DFT results

Task: estimate the r2SCAN+rVV10 result for PH3/(2×1)-O/W(110) with half a monolayer of threefold-site O (molecular adsorption, coverage 0.88 nm⁻²) (remark: at best metastable, as a reacted form is lower in r2SCAN+rVV10).
Answer: shortest bond from adsorbate P to surface W 2.49 angstrom and maximum adsorption-induced P–H bond length change -0.010 angstrom